Calculated properties

With DFT (LDA), we obtain for hexagonal La2O3 (P-3m1) (remark: doubtful) a mean electron mass of 1.39 m_e.